Computed values

caesium lead triiodide [I4/mcm], uniaxial [100] strain of +3.6% | PBEsol | harmonic mean of the directional hole effective masses: 0.187 m₀ | strain-induced change in total energy: 1.823 meV/atom | σ (uniaxial, tension positive): 0.363 GPa
Mg1 O6 Sn2 Zn1 [R3], at a pressure of 8 GPa | PBEsol | harmonic mean of the directional hole effective masses: 1.923 m₀
10H-carborundum [P3m1], uniaxial [0001] strain of +1% | GFN1-xTB (tight binding) | harmonic mean of the directional hole effective masses: 1.015 m₀ | strain-induced change in total energy: 1.477 meV/atom | σ (uniaxial, tension positive): 4.175 GPa; vs experiment: unstrained SiC (α, hexagonal, P63mc): hole mass = 1 m_e
HfZrTi2O8 [C222] | PBE (remark: doubtful) | harmonic mean of the directional hole effective masses: 2.618 m₀